Computed values

tetragonal ScZrTiAl (100) (P4/nmm, #129) (6.2 Å thick) was studied in MS1 (remark: doubtful: it includes the strain energy of another functional's geometry), where its specific surface energy equals 1.60 J m⁻².

Within LDA, the neutral point defect V_S (next to 1 Sn and 2 W) in a sheet of SnWMoS6 (27-atom supercell) is found to have a VBM depth below vacuum of 5.60 eV.

Within LDA, tetragonal NiFe (100) (P4/nmm, #129) (7.3 Å thick) is found to have a work function φ of 4.67 eV.

Within r²SCAN+SOC, the (001) surface of Pt3Sn4 (C2/m) (10.8 Å film) is found to have a specific surface energy of 0.85 J m⁻².

The neutral point defect V_Mg in tetragonal Mg2MnAu9 (P4/mmm, #123) (24-atom supercell) was studied in PBEsol+DMFT, where its largest long-lived d-shell local moment in the paramagnetic state equals 3.987 μB and its largest instantaneous d-shell magnetic moment equals 4.055 μB.

Within HSE06, orthorhombic Ti3In (001) (Pmmn, #59) (10.5 Å thick) is found to have a calculated bandgap energy of 0.00 eV.

Within HSEsol+SOC, tetragonal ScHfIr2 (I4/mmm, #139) is found to have a calculated bandgap energy of 0.00 eV.

Within HSE06, the neutral point defect H_i in orthorhombic Mo5RuPtAl (Pmm2, #25) (32-atom supercell) is found to have a mean density of states in a window of roughly ±0.4 eV centred on EF of 0.455 states/eV per atom.